H interstitial (H_i) near the interface, m-HfO2(001) on a-SiO2, on the a-SiO2 side, 1.5 Å from interface 1, bonds: 1 O at charge +1, 1 Si at charge -1 | DFT-HSE06 (remark: one site in one model; a metastable level; the H stays a proton, with its electrons on the stack's own atoms; this method missed its lab check; includes rebonding) | vertical 0→+1 transition level above the VBM of monoclinic HfO2 4.02 eV | lattice relaxation energy following the vertical 0 → +1 transition 1.25 eV | mass-weighted displacement ΔQ between charge states +1 and 0 8.9 amu^½ Å